DFT results

Na₂UI₆ (space group R3̄, rhombohedral), isolated sheet, 1 ML by HSE06+D3(BJ) → theoretical band gap 2.70 eV
HfZr₂TiS₈ (space group P3̄m1, trigonal), P_S center (site 1 of 4), site fraction 1/24 by r2SCAN+D3(BJ)-ATM (remark: doubtful) → net spin moment of the cell 0.125 μB, largest spin moment on one atom 0.042 μB
Fe₃Ir (space group P4/mmm, tetragonal), Ni_Ir center, site fraction 1/8 by DFT-PBEsol → substitution energy 0.27 eV
AgCu6Ge (space group Amm2) by BEEF-vdW → density of states within about 0.4 eV of the Fermi level 0.273 states/eV per atom
K₃Ag₃SbAs (space group R3m, rhombohedral) by DFT (LDA) → energy of mixing from K3Ag3Sb2 and K3Ag3As2 in the R-3m structure 4.159 meV/atom
Ti₄ZnAl₁₁ (space group P4mm, tetragonal) by optB86b-vdW → density of states within about 0.4 eV of the Fermi level 0.370 states/eV per atom
Ti2CuSn (space group P4/mmm), neutral Ti-on-Sn antisite, 32-atom cell, from the pure elements by SOGGA11 (remark: doubtful: it includes the strain energy of another functional's geometry) → defect formation energy 1.60 eV
NbW₂Mo, (010)-oriented slab, thickness ≈ 9 Å, indices referred to the ordered cell, V substituted for the outermost Mo by rev-vdW-DF2 → density of states within about 0.2 eV of the Fermi level 0.814 states/eV per atom
HfV₂MoO₁₀ (space group Pmn2₁, orthorhombic) by DFT-HSE06 → theoretical widest gap near the Fermi level 3.498 eV, theoretical gap between filled and empty levels 3.498 eV
Np2SO (space group P4/mmm) by SevenNet-l3i5 (machine-learned potential) → elastic Debye temperature 230.7 K
Ni₃In₄(1 1 0) surface (space group C2/m, monoclinic), 3.9 Å thick film by DFT-r2SCAN (remark: doubtful) → density of states within about 0.2 eV of the Fermi level 0.576 states/eV per atom
MgLaAu₂Zn₂ (space group P3̄m1, trigonal) by DFT-r2SCAN → lattice constant a 4.488 Å, lattice constant c 7.035 Å, density 9.309 g/cm³, mean distance to the nearest neighbour 2.765 Å, shortest distance between two atoms 2.595 Å
Lu₂TlF₇(1 0 0) surface (space group Cmmm, orthorhombic), 10.3 Å thick film by HISS → theoretical smallest direct gap 7.097 eV
Ba₂Au₂Sn(0 1 0) surface (space group Immm, orthorhombic), 9.6 Å thick film by r2SCAN+SOC (remark: doubtful) → density of states within about 0.2 eV of the Fermi level 0.343 states/eV per atom
Hf₂Si (space group I4/mcm, tetragonal), Mg_Si center, site fraction 1/8 by HSEsol → density of states within about 0.4 eV of the Fermi level 0.393 states/eV per atom
LaIBr (space group P2₁/m, monoclinic) by vdW-DF-C09 → density of states within about 0.4 eV of the Fermi level 0.656 states/eV per atom